Calculated properties

- Ca2TaIr4Ge3 [P-4m2]: DFT (r2SCAN) shear modulus G 53.4 GPa, modulus of elasticity 143 GPa, Poisson's ratio 0.34, mass density 11.3 g/cm3, modulus of hydrostatic compression 147 GPa, elastic anisotropy index Aᵁ 0.46
- Hf3Re2Tl [P4/mmm]: DFT (r2SCAN) n(Hf 5d) per atom summed over filled states 3.0, occupied Hf 5d band center relative to the Fermi level -2.41 eV, n(Re 5d) per atom summed over filled states 6.1, occupied Re 5d band center relative to the Fermi level -2.09 eV, n(Tl 6s) per atom summed over filled states 1.2, occupied Tl 6s band center relative to the Fermi level -7.60 eV
- CuC10N3H9Cl2 [C2]: r²SCAN+rVV10 n(Cu 3d) per atom summed over filled states 9.3, VBM-referenced center of mass of the occupied Cu 3d partial DOS -2.37 eV, n(C 2p) per atom summed over filled states 2.8, VBM-referenced center of mass of the occupied C 2p partial DOS -5.34 eV, n(N 2p) per atom summed over filled states 3.7, VBM-referenced center of mass of the occupied N 2p partial DOS -5.70 eV
- Ca2(O2)F5 [Cmmm]: DFT (r2SCAN) computed smallest valence-to-conduction band separation at the same k-point 0.19 eV